DFT results

Calculations on a C vacancy with added H near the interface of nitrided SiO2 on the polar faces of 4H-SiC (nitrided SiO2/4H-SiC interface 1 (Si face, (0001)), 3.8 Å into the 4H-SiC) with HSE06 (remark: one site in one model; not checked against measurements) yield a binding energy of H (positive for bound) referenced to the H interstitial 4.9 Å deep in 4H-SiC, E_F at the valence-band maximum of 4H-SiC of 0.85 eV and a binding energy (positive if bound) relative to interstitial H 4.9 Å into the 4H-SiC, Fermi level at mid-gap of 4H-SiC of 2.47 eV.